DFT results

The reaction Hf(en)* + 4 Cl* → Hf vacancy + HfCl4(en)(g) (en = ethylenediamine) at a top Hf atom (originally bonded to 4 O and 3 Cl) on chlorinated (-111) facet of m-HfO2 carrying 9.2 Cl per square nanometre (simulation cell with a 1.31 nm² cross-section parallel to the surface) was studied in HSE06-D3(BJ)//r2SCAN+rVV10 (remark: not checked against measurements; includes the strain of a crowded layer; may include a rearrangement of the surface), where its desorption energy of the volatile etch product equals 2.04 eV.
Within RPBE//r2SCAN+rVV10, the reaction Al(hfac)* + 2 F* → AlF2(hfac)(g) at the added Al atom (originally bonded to 5 F) on α-AlF3(01-12) with one added AlF3 unit (1.92 nm² cell) (remark: not checked against measurements; a state may be metastable) is found to have a desorption energy of the volatile etch product of 0.47 eV.